Calculated properties

Calculations on a neutral Sn vacancy (V_Sn) in hexagonal Sn₃Zr₅P (P6₃/mcm) (Sn-rich) with DFT-r2SCAN yield a defect formation enthalpy ΔHf of 3.8 eV.
With r2SCAN+U, we obtain for a neutral Co vacancy in BaCo(PO4)2 (C2/m) (Co-rich) a defect formation enthalpy ΔHf of 8.2 eV.
Calculations on a neutral Sn vacancy (V_Sn) in trigonal Sn₄Rh (P3₁21) (site 3b at 0.08 0 5/6, Sn-rich) with DFT-r2SCAN yield a defect formation enthalpy ΔHf of 0.2 eV.
With DFT-r2SCAN, we obtain for a neutral Sc vacancy (V_Sc) in tetragonal SnNi₂Sc₂ (P4/mbm) (Sc-rich) (remark: ends as Ni on Sc's site beside a vacancy of Ni) a defect formation enthalpy ΔHf of 3.1 eV.
With DFT-r2SCAN, we obtain for a neutral Ga vacancy in ZrV2Ga4 (I4/mmm) (Ga-rich) a defect formation enthalpy ΔHf of 2.2 eV.
Calculations on a neutral S vacancy (V_S) in trigonal InGeS₃ (P-31m) (S-rich) with r2SCAN+rVV10 yield a defect formation enthalpy ΔHf of 1.7 eV.
Calculations on a neutral Te vacancy (V_Te) in tetragonal GeTe₂ (I-42d) (Te-rich) with r2SCAN+rVV10 yield a defect formation enthalpy ΔHf of 1.1 eV.
With DFT-r2SCAN, we obtain for a neutral O vacancy in Y6WO12 (R-3) (site 18f at 0.04 0.18 0.89, O-rich) a defect formation enthalpy ΔHf of 6.1 eV.